First-principles data

According to RPA, on RPBE's structures, the (001) surface of TbTiSi (P4/nmm) has a CO adsorption energy (RPA) of -0.96 eV. At the RPA, on RPBE's structures level, BiZrMg (001) (P4/nmm) (sites: 1) shows a CO adsorption energy (RPA) of -0.35 eV. At the RPA, on RPBE's structures level, NiCaRa (010) (P2_1/m) shows a CO adsorption energy (RPA) of -1.70 eV. According to RPA, on RPBE's structures, ThSi2-type YSi2 (112) (I4_1/amd) has a CO adsorption energy (RPA) of -0.48 eV.